DFT results

Crystal & Symmetry & Method & Remark & Result & observed \\
\hline
hexagonal ThFeCo4 & P-6m2, no. 187 & r2SCAN meta-GGA & - & maximum local moment m_max 2.78 Bohr magnetons; magnetization 1.12 T; magnitude of the spin polarization at the Fermi level 78.7 % & - \\
V9O22 & P21/m & r2SCAN meta-GGA & the magnetic order is undecided & maximum local moment m_max 0.31 Bohr magnetons; magnetization 0.03 T; magnitude of the spin polarization at the Fermi level 91 %; magnetic energy difference ΔE = E_other − EFM (lowest-energy other order) 0.0 meV per magnetic atom & - \\
orthorhombic Mn5FeCo6 & Cmmm, no. 65 & r2SCAN meta-GGA & - & maximum local moment m_max 3.07 Bohr magnetons; magnetization 2.14 T; magnitude of the spin polarization at the Fermi level 83 %; magnetic energy difference ΔE = E_other − EFM (lowest-energy other order) 26 meV per magnetic atom & - \\
Mo4Co2C & Fd-3m & DFT (PBEsol) & the magnetic order is undecided & maximum local moment m_max 0.22 Bohr magnetons; magnetization 0.06 T; magnitude of the spin polarization at the Fermi level 23 %; magnetic energy difference ΔE = E_other − EFM (lowest-energy other order) 1 meV per magnetic atom & - \\
hexagonal TiCoSi & P-62m, no. 189 & r2SCAN meta-GGA & - & maximum local moment m_max 0.92 Bohr magnetons; magnetization 0.00 T; magnitude of the spin polarization at the Fermi level 0.00 %; magnetic energy difference ΔE = E_other − EFM (lowest-energy other order) -30 meV per magnetic atom & - \\
Mn3GeN & I4/mcm & r2SCAN meta-GGA & - & maximum local moment m_max 3.24 Bohr magnetons; magnetization 0.60 T; magnitude of the spin polarization at the Fermi level 24 %; magnetic energy difference ΔE = E_other − EFM (lowest-energy other order) -220 meV per magnetic atom & saturation moment per atom = 0.158 μB (T4 tetragonal, approximate, extrapolated to 0 K and infinite field) \\
D019 Mn3Ga & P63/mmc & r2SCAN meta-GGA & - & maximum local moment m_max 3.76 Bohr magnetons; magnetization 0.77 T; magnitude of the spin polarization at the Fermi level 5 %; magnetic energy difference ΔE = E_other − EFM (lowest-energy other order) -94 meV per magnetic atom & ordered moment = 2.4 μB (D0_19, for Mn); Mn3Ga (D0_19, P63/mmc): saturation magnetisation = 0.0591 T (300 K, sputtered film on Ru (0001)) \\
CuGaCr4Se8 & F-43m & r2SCAN meta-GGA & the magnetic order is undecided & maximum local moment m_max 2.91 Bohr magnetons; magnetization 0.48 T; magnitude of the spin polarization at the Fermi level 41 %; magnetic energy difference ΔE = E_other − EFM (lowest-energy other order) 3 meV per magnetic atom & - \\